{"compound": "bare Si(100), with buckled dimers (p(2×2))", "system": "Cl atom (bonded to Si of the surface; 1.7 Å above the adsorbate-free surface's top heavy atom; one of 2 alike) of reacted InCl3 (split into In (on Si) and 3 × Cl (on Si)), coverage 0.85 per nm²", "method": "r2SCAN+rVV10", "remark": "other products may be lower", "interatomic distance of the Cl-Si bond (adsorbate to substrate) [Å]": 2.09}